DFT results

1. Al2Si2O7 (space group C2/c, #15): PBE0 magnetic moment per atom 0.00 μB/atom
2. PbSb2O6-type SrSb2O6 (space group P-31m): hybrid DFT (HSE06) calculated minimum vertical gap between the valence and conduction bands 5.06 eV